1. B4 ZnO, vacancy-Cu pair (V_{O}–Cu_{Zn}), charge -1, atom: O with 3 Zn at 1.95 Å and 1 Cu at 2.16 Å, 2.2 Å from the defect: PBEsol ΔSCF on r²SCAN geometries (remark: such values missed their lab check) O 1s binding energy shift with respect to the pristine bulk -0.84 eV
2. amorphous In-Zn oxide (In:Zn = 1:2), O atom (of a hydroxyl; neighbours Zn at 2.07 Å (which has 4 O), In at 2.16 Å (5 O), In at 2.20 Å (6 O); H at 0.966 Å; 0.97 Å from the defect) at interstitial H (charge +1; as a hydroxyl; nearest metals Zn at 2.5 Å, Zn at 2.6 Å, In at 2.6 Å, In at 2.6 Å and Zn at 2.8 Å): LAK ΔSCF on r²SCAN geometries (remark: a learned potential made the glass; without the cell's charged background, about 0.2 eV higher per unit of positive charge) XPS chemical shift ΔE_b of the O 1s level relative to its mean in the defect-free film 2.52 eV
3. zircon-type ZrSiO4, zirconium–oxygen divacancy (V_{Zr}–V_{O}), charge -2, atom: O with 2 Si at 1.65 to 1.76 Å and 1 Zr at 2.35 Å, 4.2 Å from the defect: HSE06 ΔSCF on r²SCAN geometries (remark: such values missed their lab check) O 1s binding energy shift with respect to the pristine bulk 1.04 eV
4. amorphous oxide with a metal composition of In:Ga:Zn = 2:1:2, O atom (of a hydroxyl; neighbours Zn at 1.94 Å (which has 4 O), In at 2.06 Å (5 O); H at 0.979 Å; 0.98 Å from the defect) at interstitial H (charge +1; as a hydroxyl; nearest metals Zn at 2.5 Å, Zn at 2.5 Å, Zn at 2.5 Å, In at 2.6 Å and In at 2.7 Å): r²SCAN ΔSCF (remark: a learned potential made the glass; the structure isn't a minimum in HSE06; without the cell's charged background, about 0.2 eV higher per unit of positive charge) XPS chemical shift ΔE_b of the O 1s level relative to its mean in the defect-free film 0.78 eV
5. SiO2(101) (α-cristobalite, OSiMe3: 2.4 nm⁻², OH: 2.4 nm⁻²), O atom (in C5H2F6O2; bonded to C, and to Si of the surface; accepting an H bond from O) of reacted hexafluoroacetylacetone (enol) (turned into C6H5F6O2 (with CH3 from the slab, on Si)), surface coverage 0.61 nm⁻²: PBEsol ΔSCF on r²SCAN+rVV10 geometries (remark: not checked against measurements; one of several forms of this termination; other products may be lower) core-level O 1s binding-energy shift (relative to O bonded to C in gaseous Hhfac) -1.56 eV
6. amorphous Al2O3 on amorphous Si3N4, O atom (bonded to 1 Si at 1.67 Å and 2 Al at 1.80 to 2.25 Å; 0.4 Å into the amorphous Al2O3 from the interface) in a stack: PBEsol ΔSCF on HSE06 geometries (remark: atoms' shifts narrowly missed their lab check; one small model of the interface) core-level shift (CLS) of O 1s from its mean binding energy at interior sites of the amorphous Al2O3 -0.52 eV, O 1s XPS shift (initial-state part, referenced to the average peak position inside the amorphous Al2O3 film) -0.16 eV, final-state contribution to the O 1s core-level shift relative to the mean line inside the amorphous Al2O3 -0.36 eV
7. bare Al(111), O atom (in CO; bonded to C) of the adsorbed product of the step Mo(CO)6 → Mo(CO)5* + CO*, coverage 0.91 per nm²: r²SCAN ΔSCF on r²SCAN+rVV10 geometries (remark: not checked against measurements; the product may have lower forms) O 1s XPS chemical shift (work function of the adsorbate-free surface added) from O bound to C in gas-phase molybdenum hexacarbonyl -3.04 eV, initial-state part of the O 1s shift (relative to O bonded to C in gaseous hexacarbonylmolybdenum, after adding the adsorbate-free surface's work function) -0.04 eV, final-state (screening) part of the O 1s shift (relative to O bonded to C in gaseous hexacarbonylmolybdenum, after adding the adsorbate-free surface's work function) -3.00 eV
8. amorphous InGaZnO4 of low density (5.24 g/cm³), O atom (neighbours Ga at 1.86 Å (which has 4 O), Ga at 2.02 Å (5 O), In at 2.24 Å (6 O), In at 2.37 Å (5 O); 3.37 Å from the defect) at an O vacancy (charge 0; the missing O was bonded to 2 Ga and 1 Zn; nearest metals Zn at 1.5 Å, Ga at 1.5 Å, Ga at 2.6 Å, In at 3.3 Å and In at 3.8 Å): HSE06 ΔSCF on r²SCAN geometries (remark: not checked against measurements; a learned potential made the glass; includes a lasting rearrangement of the glass) XPS chemical shift ΔE_b of the O 1s level relative to its mean in the defect-free film -0.12 eV
9. bare Ru(0001) surface, O atom (in Cl2MoO; bonded to Mo, and to Ru of the surface) of the adsorbed product of the step MoO2Cl2 → MoOCl2* + O*, surface coverage 0.99 nm⁻²: r²SCAN ΔSCF on r²SCAN+rVV10 geometries (remark: not checked against measurements; the product may have lower forms) O 1s XPS chemical shift referenced to O bonded to Mo in the free MoO2Cl2 molecule after addition of the adsorbate-free surface's work function -3.18 eV, initial-state O 1s chemical shift referenced to Mo-bonded O in the free MoO2Cl2 molecule, after adding the surface's pre-adsorption work function -0.07 eV, core-hole screening part of the O 1s CLS relative to O bonded to Mo in an isolated MoO2Cl2 molecule, with the pre-adsorption surface work function added to the binding energy -3.11 eV
10. clean α-Al2O3(0001) slab, O atom (bonded to O and Al of the surface) of adsorbed atomic O, surface coverage 0.73 nm⁻²: HSE06 ΔSCF on r²SCAN+rVV10 geometries (remark: not checked against measurements; less sure, as electrons probably drifted into a level that the hole pulls down) XPS chemical shift of O 1s vs. O bonded to 2 H in H2O(g) -2.98 eV
11. CoSi2(111) (bare, Si-Co-Si termination), O atom (bonded to C, and to Si of the surface; accepting an H bond from O) of intact adsorbed acetylacetone (enol), surface coverage 0.91 nm⁻²: r²SCAN ΔSCF on r²SCAN+rVV10 geometries (remark: not checked against measurements) core-level O 1s binding-energy shift (relative to O bonded to C in gaseous Hacac, after adding the adsorbate-free surface's work function) -0.73 eV, initial-state part of the O 1s shift (relative to O bonded to C in gaseous Hacac, after adding the adsorbate-free surface's work function) 1.90 eV, final-state (screening) part of the O 1s shift (relative to O bonded to C in gaseous Hacac, after adding the adsorbate-free surface's work function) -2.63 eV
12. amorphous oxide with a metal composition of In:Ga:Zn = 4:2:3, O atom (neighbours Ga at 1.93 Å (which has 3 O), In at 2.07 Å (4 O), In at 2.09 Å (5 O), Zn at 2.21 Å (5 O); 2.95 Å from the defect) at an O vacancy holding one H (charge +1; as H on metal; the missing O was bonded to 1 In, 1 Ga and 1 Zn; nearest metals Ga at 1.9 Å, Zn at 2.3 Å, In at 2.6 Å, Zn at 3.0 Å and In at 3.5 Å): r²SCAN ΔSCF (remark: not checked against measurements; a learned potential made the glass; without the cell's charged background, about 0.2 eV higher per unit of positive charge) XPS chemical shift ΔE_b of the O 1s level relative to its mean in the defect-free film 0.49 eV
13. amorphous Al2O3 on an amorphous InGa3Zn2O8 substrate, O atom (bonded to 1 H at 0.96 Å, 1 Ga at 1.95 Å and 1 Zn at 2.06 Å; bonded to the added H; 1.6 Å into the amorphous InGa3Zn2O8 from the interface) at an O vacancy with added 2 H (charge +2; 0.9 Å into the amorphous InGa3Zn2O8 from the interface) in a stack: HSE06 ΔSCF (remark: atoms' shifts narrowly missed their lab check; one small model of the interface; includes a wider rearrangement of the stack) oxygen 1s binding energy minus its average over the interior of the amorphous InGa3Zn2O8 lacking the defect 1.56 eV
14. ZrHfO4 (space group Pc), H at an interstitial site (H_{i}), polar orthorhombic phase, Hf and Zr in alternate (001) planes, charge +1, atom: O with 1 H at 0.98 Å, 2 Hf at 2.16 to 2.26 Å and 1 Zr at 2.35 Å, 1.0 Å from the defect: PBEsol ΔSCF on r²SCAN geometries (remark: such values missed their lab check) O 1s binding energy shift with respect to the corresponding site in the pristine bulk 2.36 eV, O 1s BE shift referenced to the mean over O sites in the pristine host 2.13 eV
15. amorphous oxide with a metal composition of In:Ga:Zn = 3:1:1, O atom (neighbours Ga at 1.89 Å (which has 4 O), Zn at 1.91 Å (5 O), In at 2.11 Å (5 O), In at 2.29 Å (5 O)), melt-quench model no. 4, without defects: r²SCAN ΔSCF (remark: not checked against measurements; a learned potential made the glass) XPS chemical shift ΔE_b of the O 1s level relative to its mean in the defect-free film 0.54 eV
16. bare Mo(110) surface, O atom (in C8H10O2Ru; bonded to C, and to 2 Mo of the surface; one of 2 alike) of the adsorbed product of the step Ru(dmbd)(CO)3 → Ru(dmbd)(CO)2* + CO* (dmbd = 2,3-dimethylbutadiene), surface coverage 0.89 nm⁻²: r²SCAN ΔSCF on r²SCAN+rVV10 geometries (remark: not checked against measurements; the product may have lower forms) work-function-corrected O 1s binding-energy shift (φ of the adsorbate-free surface added) relative to C-bound O in the free Ru(dmbd)(CO)3 molecule -3.29 eV, initial-state part of the O 1s shift (relative to O bonded to C in gaseous Ru(dmbd)(CO)3, after adding the adsorbate-free surface's work function) -0.20 eV, final-state (screening) part of the O 1s shift (relative to O bonded to C in gaseous Ru(dmbd)(CO)3, after adding the adsorbate-free surface's work function) -3.09 eV
17. amorphous HfO2 on an amorphous InGaZnO4 substrate, O atom (bonded to 3 Ga at 1.88 to 2.00 Å; 2.9 Å from the defect's centre; 4.8 Å into the amorphous InGaZnO4 from the interface) at an O vacancy (charge 0; 6.5 Å into the amorphous InGaZnO4 from the interface) in a stack: r²SCAN ΔSCF on HSE06 geometries (remark: atoms' shifts narrowly missed their lab check; one small model of the interface) change in the same atom's O 1s binding energy on introducing the defect -0.38 eV
18. SiO2 on Si(001) under 1.5% biaxial compression, O atom (bonded to 3 Si at 1.76 to 1.86 Å; 2.6 Å from the defect's centre; 1.6 Å into the Si from the interface) at interstitial H (charge +1; 0.5 Å into the amorphous SiO2 from the interface) in a stack: PBEsol ΔSCF on HSE06 geometries (remark: atoms' shifts narrowly missed their lab check; one small model of the interface; includes a wider rearrangement of the stack; a final state kept from drawing electrons into an empty level; includes this model's interface dipole) oxygen 1s binding energy minus its average over the interior of the amorphous SiO2 lacking the defect 0.41 eV, O 1s initial-state shift with respect to the average binding energy in the interior of the amorphous SiO2 without the defect 2.26 eV, core-hole relaxation contribution to the O 1s chemical shift vs. the defect-free a-SiO2 interior average -1.85 eV
19. tetragonal TiSrO3, F dopant on an O site (F_{O}), charge +1, on the O site with 2 Ti at 1.96 Å and 4 Sr at 2.67 to 2.85 Å, atom: O with 2 Ti at 1.81 to 2.02 Å and 4 Sr at 2.68 to 2.91 Å, 3.9 Å from the defect: r²SCAN ΔSCF (remark: such values missed their lab check) O 1s binding energy shift with respect to the corresponding site in the pristine bulk 0.51 eV, O 1s BE shift referenced to the mean over O sites in the pristine host 0.50 eV, initial-state contribution to the O 1s core-level shift relative to the same site in the perfect crystal 0.44 eV, final-state term of the O 1s CLS (referenced to the equivalent site in the defect-free bulk) 0.07 eV
20. amorphous HfO2/monolayer WSe2 stack, O atom (bonded to 2 Hf at 1.94 to 1.98 Å with an angle of 109°; 3.0 Å from the defect's centre; 1.2 Å into the amorphous HfO2 from the interface) at an O dangling bond (backed by one Hf) with F in place of the O (charge 0; 1.3 Å into the amorphous HfO2 from the interface) in a stack: PBEsol ΔSCF on HSE06+D3(BJ) geometries (remark: atoms' shifts narrowly missed their lab check; one small model of the interface) change in the same atom's O 1s binding energy on introducing the defect -0.18 eV, O 1s ΔBE, initial-state part (with defect minus without, same atom) -0.17 eV, final-state term of ΔE_B(O 1s) relative to the same atom in the defect-free model -0.01 eV
21. clean monoclinic ZrO2(-111) surface, O atom (bonded to H and C, and to Zr of the surface) of intact adsorbed HCOOH, surface coverage 0.75 nm⁻²: PBEsol ΔSCF on r²SCAN+rVV10 geometries (remark: not checked against measurements; at best metastable, as a reacted form is lower) O 1s binding energy shift relative to O bonded to H and C in gas-phase HCOOH -2.24 eV
22. amorphous HfO2 between TiN(001) electrodes with 5.2 more O per nm², O atom (bonded to 1 Ti at 1.73 Å and 1 Hf at 2.22 Å with an angle of 134°; 2.1 Å into the amorphous HfO2 from the electrode's outer plane) in a stack: LAK ΔSCF on r²SCAN geometries (remark: atoms' shifts narrowly missed their lab check; one small model of the interface; the stack has a lower, rebuilt form; the shift's zero is unsure by a few tenths of an eV) O 1s CLS vs. mean BE in a-HfO2 at 3–5.5 Å from the metal -0.58 eV
23. SiO2 on relaxed Si0.5Ge0.5(001), O atom (bonded to 2 Si at 1.59 to 1.66 Å with an angle of 134°; 3.4 Å from the defect's centre; 1.5 Å into the amorphous SiO2 from the interface) at a Ge dangling bond (backed by two Si and one Ge) (charge -1; 0.3 Å into the Si0.5Ge0.5 from the interface) in a stack: r²SCAN ΔSCF on HSE06 geometries (remark: atoms' shifts narrowly missed their lab check; one small model of the interface; the alloy is an ordered stand-in) change in the same atom's O 1s binding energy on introducing the defect -0.76 eV
24. metal-insulator-metal stack (amorphous Al2O3, Mo(110) electrodes, O excess of 6.2 atoms/nm²), O atom (bonded to 2 Al at 1.86 to 1.91 Å and 2 Mo at 2.10 to 2.37 Å; 1.7 Å into the amorphous Al2O3 from the electrode's outer plane) in a stack: LAK ΔSCF on r²SCAN geometries (remark: atoms' shifts narrowly missed their lab check; one small model of the interface; the stack has a lower, rebuilt form; the shift's zero is unsure by a few tenths of an eV) O 1s CLS vs. mean BE in a-Al2O3 at 3–5.5 Å from the metal -1.30 eV